DFT-PBEsol predicts that Co$_2$Gd$_2$B$_3$C (space group No. 1) has a net magnetization of 1.73 μB/atom.